Computed values

Calculations on neutral interstitial oxygen in tetragonal Fe4Co (space group I4/m, no. 87) (25-atom cell) with DFT-PBE yield a max. displacement of host atoms of 0.359 Å.

Calculations on a neutral indium self-interstitial in cubic Cs2LiInBr6 (space group Fm-3m, no. 225) (30-atom cell) with DFT-PBE yield a max. displacement of host atoms of 2.846 Å.

Calculations on a neutral silicon self-interstitial in triclinic SnSi5C4Ge2 (space group P1, no. 1) (24-atom cell) with DFT-r2SCAN yield a max. displacement of host atoms of 1.127 Å.

With rev-vdW-DF2, we obtain for neutral interstitial hydrogen in orthorhombic BN (space group Fmm2, no. 42) (under +0.75% of biaxial strain in the (010) plane, 24-atom cell) a max. displacement of host atoms of 0.331 Å.

With DFT-PBEsol, we obtain for a neutral aluminum self-interstitial in trigonal ScInAl2O6 (space group P-3m1, no. 164) (30-atom cell) a max. displacement of host atoms of 0.323 Å.

With DFT (LDA), we obtain for a neutral arsenic self-interstitial in monoclinic ordered Ga0.8Al0.2As (space group Cm, no. 8) (30-atom cell) a max. displacement of host atoms of 1.302 Å.

Calculations on a neutral In interstitial in In4GaP5 (space group Cm) (30-atom cell) with DFT-r2SCAN yield a max. displacement of host atoms of 1.205 Å.

Calculations on neutral interstitial hydrogen in cubic ordered Mg0.75Zn0.25O (space group Pm-3m, no. 221) (32-atom cell) with DFT-PBE yield a max. displacement of host atoms of 0.308 Å.

With DFT-r2SCAN, we obtain for a neutral H interstitial in NaYbS2 (space group R-3m) (28-atom cell) a max. displacement of host atoms of 0.122 Å.

With PBE+D3(BJ), we obtain for a neutral missing nitrogen atom (site 2 of 3) in monoclinic AlB5N3P3 (space group Cm, no. 8) (36-atom cell) a max. displacement of host atoms of 0.670 Å.

With DFT-r2SCAN, we obtain for a neutral boron self-interstitial in orthorhombic RuB2 (space group Pmmn, no. 59) (24-atom cell) a max. displacement of host atoms of 0.138 Å.

With DFT-r2SCAN, we obtain for a neutral O interstitial in Ta4C3 (space group R3m) (28-atom cell) a max. displacement of host atoms of 0.069 Å.

With DFT-PBE, we obtain for a neutral magnesium self-interstitial in trigonal MgZnSSe (space group P3m1, no. 156) (36-atom cell) a max. displacement of host atoms of 2.560 Å.

With rev-vdW-DF2, we obtain for neutral interstitial copper in trigonal TaMoSe3Te (space group P3m1, no. 156) (24-atom cell) a max. displacement of host atoms of 0.296 Å.

With PBE+D3(BJ), we obtain for a neutral Ta interstitial in TaNb3Se8 (space group P3m1) (36-atom cell) a max. displacement of host atoms of 0.175 Å.

With DFT-PBEsol, we obtain for neutral interstitial nitrogen in delta-TiH2 (space group Fm-3m, no. 225) (48-atom cell) a max. displacement of host atoms of 0.143 Å.

With DFT-PBEsol, we obtain for a neutral germanium self-interstitial in rhombohedral ordered Ge0.25Si0.75 (space group R3, no. 146) (24-atom cell) a max. displacement of host atoms of 1.480 Å.

With DFT-r2SCAN, we obtain for neutral interstitial nitrogen in hexagonal Ni2Al5 (space group P63/mmc, no. 194) (28-atom cell) a max. displacement of host atoms of 0.092 Å.

With DFT-PBEsol, we obtain for a neutral cadmium self-interstitial in rhombohedral ordered CdS0.5Se0.5 (space group R-3m, no. 166) (28-atom cell) a max. displacement of host atoms of 0.464 Å.

With DFT-PBE, we obtain for neutral interstitial hydrogen in tetragonal HfSnGe2O8 (space group I-4, no. 82) (24-atom cell) a max. displacement of host atoms of 0.251 Å.

With DFT-PBEsol, we obtain for a neutral aluminum self-interstitial in wurtzite AlN (48-atom cell) a max. displacement of host atoms of 0.906 Å.

With DFT-PBEsol, we obtain for a neutral Re interstitial in Re7B3 (space group P63mc) (40-atom cell) a max. displacement of host atoms of 2.253 Å.

With DFT-PBE, we obtain for neutral interstitial hydrogen in triclinic ordered Ge0.8Si0.2 (space group P-1, no. 2) (30-atom cell) a max. displacement of host atoms of 0.480 Å.

With DFT-PBEsol, we obtain for a neutral antimony self-interstitial in rhombohedral Sb (space group R-3m, no. 166) (32-atom cell) a max. displacement of host atoms of 0.422 Å.

With DFT-PBEsol, we obtain for a neutral Ge interstitial in SiGe (space group P3m1) (under +1.5% of biaxial strain in the (0001) plane ({111} on the underlying cubic axes), 24-atom cell) a max. displacement of host atoms of 1.407 Å.

With DFT-PBE, we obtain for neutral interstitial hydrogen in trigonal LiNbO3 (40-atom cell) a max. displacement of host atoms of 0.268 Å.

Calculations on neutral interstitial copper in rhombohedral ordered Sn0.25Si0.75 (space group R3m, no. 160) (28-atom cell) with DFT-r2SCAN yield a max. displacement of host atoms of 0.044 Å.

With DFT-PBEsol, we obtain for a neutral lithium self-interstitial in monoclinic Li4AgF5 (space group C2/m, no. 12) (30-atom cell) a max. displacement of host atoms of 0.714 Å.

With DFT-PBE, we obtain for a neutral missing oxygen atom (site 5 of 10) in triclinic In4AsPO10 (space group P1, no. 1) (32-atom cell) a max. displacement of host atoms of 0.278 Å.

With DFT-PBE, we obtain for a neutral missing oxygen atom (6-fold site) in hexagonal Na6MgO4 (space group P63mc, no. 186) (44-atom cell) a max. displacement of host atoms of 0.184 Å.

Calculations on a neutral bismuth self-interstitial in monoclinic BiSb3Se3Te3 (space group Pm, no. 6) (40-atom cell) with PBE+D3(BJ) yield a max. displacement of host atoms of 2.400 Å.

Calculations on a neutral nitrogen self-interstitial in hexagonal Nb3CN2 (space group P-6m2, no. 187) (24-atom cell) with DFT-PBE yield a max. displacement of host atoms of 0.427 Å.